DFT results

Task: estimate the r2SCAN with semicore states result for an O atom (bonded to 1 In, 1 Ga and 1 Zn at 1.80 to 2.15 Å) in amorphous InGaZnO4 quenched at 270 K/ps (defect-free quenched configuration #3) (remark: such values missed their lab check; a learned potential made the glass).
Answer: oxygen-17 quadrupolar coupling C_Q 5.58 MHz